{"compound": "MgIn12Bi7", "space_group": "R-3", "method": "r2SCAN+rVV10", "V_zz at the Mg nucleus [×10²¹ V/m²]": 0.70, "EFG asymmetry (Mg)": 0.00, "magnitude of the Mg quadrupole coupling constant [MHz]": 3.36, "max. NQR freq. (Mg) [MHz]": 1.01}